| Crystal | Space group | Case | Functional | Antisite fraction at 1000 K from an MLIP-based cluster expansion [%] | Ordering energy from an MLIP-based cluster expansion [meV/atom] |
|---|---|---|---|---|---|
| PtPdLi₂ | Pnma | pair: Pd Pt | PET-MAD, in a cluster expansion on structures that the potential relaxed and DFT didn't | 50 | 2 |
| ordered LiHg₀.₅Cd₀.₅ | Fm-3m | pair: Cd Hg | PET-MAD, in a cluster expansion on structures that the potential relaxed and DFT didn't | 50 | -1 |